{"formula": "SiF2CH3 adsorbed on Ni/Si-terminated NiSi(010) (axes b < a < c)", "xc": "rev-vdW-DF2", "shortest bond from adsorbate Si to surface Si [Å]": 2.36, "C-H bond length within the adsorbate [Å]": 1.10, "C-Si bond length within the adsorbate [Å]": 1.86, "Si-F bond length within the adsorbate [Å]": 1.62}
{"formula": "SiClF2 adsorbate on the silicon-terminated (112) face of tetragonal-phase MoSi2", "xc": "rev-vdW-DF2", "remark": "some starts fell apart, so it may be short-lived", "shortest bond from adsorbate Si to surface Si [Å]": 2.33, "F-Si bond length within the adsorbate [Å]": 1.60, "Si-Cl bond length within the adsorbate [Å]": 2.06}
{"formula": "SiH3 adsorbed on Si-terminated TiSi(210) (axes b < c < a)", "xc": "rev-vdW-DF2", "shortest bond from adsorbate Si to surface Si [Å]": 2.33, "shortest bond from adsorbate Si to surface Ti [Å]": 2.62, "shortest bond from adsorbate H to surface Ti [Å]": 1.95, "longest Si-H bond length within the adsorbate [Å]": 1.59}
{"formula": "SiBr2 adsorbed on Si-terminated ZrSi2(021) (axes c < a < b)", "xc": "rev-vdW-DF2", "remark": "some starts fell apart, so it may be short-lived", "shortest bond from adsorbate Si to surface Si [Å]": 2.40, "shortest bond from adsorbate Si to surface Zr [Å]": 3.28, "longest Br-Si bond length within the adsorbate [Å]": 2.30}
{"formula": "SiH2Cl/C54-TiSi2(111) (Si termination, Cl precoverage 10.3 nm⁻²)", "case": "1.36 nm² cell", "xc": "rev-vdW-DF2", "remark": "the surface itself rearranges; an adsorbed state may be short-lived; the layer has a lower arrangement that the search missed; may include a further rebuilding of the surface", "shortest bond from adsorbate Si to surface Si [Å]": 2.40, "longest Si-H bond length within the adsorbate [Å]": 1.49, "Si-Cl bond length within the adsorbate [Å]": 2.08}
{"formula": "SiH3 on Si(100)-(2×1) bearing an OH–H pair on every dimer in the same-side (non-alternating) arrangement along the row", "case": "coverage 0.85 per nm², intact", "xc": "r2SCAN+rVV10", "remark": "at best metastable, as a reacted form is lower in r2SCAN+rVV10; a bond of the surface opens", "shortest bond from adsorbate Si to surface Si [Å]": 2.35, "largest change in Si-H bond length on adsorption [Å]": 0.011}
{"formula": "SiBr2I2 on Si-terminated Mo3Si(110)", "xc": "rev-vdW-DF2", "shortest bond from adsorbate Si to surface Si [Å]": 2.44, "shortest bond from adsorbate Br to surface Mo [Å]": 2.67, "shortest bond from adsorbate I to surface Mo [Å]": 2.85, "longest Br-Si bond length within the adsorbate [Å]": 2.52, "longest Si-I bond length within the adsorbate [Å]": 2.81}
{"formula": "SiH2I on Si-terminated NbSi2(10-12)", "xc": "rev-vdW-DF2", "remark": "a bond is so stretched that an adsorbate may be little more than its pieces", "shortest bond from adsorbate Si to surface Si [Å]": 2.41, "shortest bond from adsorbate Si to surface Nb [Å]": 2.61, "shortest bond from adsorbate H to surface Nb [Å]": 1.93, "shortest bond from adsorbate I to surface Si [Å]": 2.76, "shortest bond from adsorbate I to surface Nb [Å]": 3.04, "longest Si-H bond length within the adsorbate [Å]": 1.72}
{"formula": "SiH2F on Si-terminated NiSi2(111)", "xc": "rev-vdW-DF2", "shortest bond from adsorbate Si to surface Si [Å]": 2.34, "F-Si bond length within the adsorbate [Å]": 1.62, "Si-H bond length within the adsorbate [Å]": 1.50}
{"formula": "SiF2 on Si-precovered Mo(110) (14.3 Si/nm²)", "case": "1.12 nm² cell", "xc": "rev-vdW-DF2", "shortest bond from adsorbate Si to surface Si [Å]": 2.34, "longest F-Si bond length within the adsorbate [Å]": 1.61}
{"formula": "SiHI adsorbed on Si-terminated TaSi2(10-12)", "xc": "rev-vdW-DF2", "shortest bond from adsorbate Si to surface Si [Å]": 2.44, "shortest bond from adsorbate Si to surface Ta [Å]": 2.58, "shortest bond from adsorbate H to surface Ta [Å]": 1.90, "Si-H bond length within the adsorbate [Å]": 1.78, "Si-I bond length within the adsorbate [Å]": 2.47}
{"formula": "SiCH3 adsorbed on Si-terminated CoSi2(111)", "xc": "rev-vdW-DF2", "shortest bond from adsorbate Si to surface Si [Å]": 2.48, "shortest bond from adsorbate Si to surface Co [Å]": 2.52, "C-H bond length within the adsorbate [Å]": 1.10, "C-Si bond length within the adsorbate [Å]": 1.89}
{"formula": "SiCl2CH3 adsorbate on the silicon-terminated (112) face of tetragonal-phase WSi2", "xc": "rev-vdW-DF2", "remark": "some starts fell apart, so it may be short-lived", "shortest bond from adsorbate Si to surface Si [Å]": 2.34, "C-H bond length within the adsorbate [Å]": 1.10, "C-Si bond length within the adsorbate [Å]": 1.86, "Si-Cl bond length within the adsorbate [Å]": 2.08}
{"formula": "SiF3 on Si-precovered Ir(211) (16.4 Si/nm²)", "case": "1.09 nm² cell", "xc": "rev-vdW-DF2", "remark": "the surface itself rearranges; the layer rearranges into a lower form than its reference; the layer is metastable", "shortest bond from adsorbate Si to surface Si [Å]": 2.34, "longest F-Si bond length within the adsorbate [Å]": 1.60}
{"formula": "SiH3SiH2 on Si-precovered Rh(111) (9.9 Si/nm²)", "case": "1.01 nm² cell", "xc": "rev-vdW-DF2", "shortest bond from adsorbate Si to surface Si [Å]": 2.35, "longest Si-H bond length within the adsorbate [Å]": 1.50, "Si-Si bond length within the adsorbate [Å]": 2.36}
{"formula": "SiBr adsorbed on the Si-terminated HfSi(210) surface (b < c < a)", "xc": "rev-vdW-DF2", "remark": "some starts fell apart, so it may be short-lived", "shortest bond from adsorbate Si to surface Si [Å]": 2.38, "shortest bond from adsorbate Si to surface Hf [Å]": 2.71, "shortest bond from adsorbate Br to surface Hf [Å]": 2.66, "Si-Br bond length within the adsorbate [Å]": 2.50}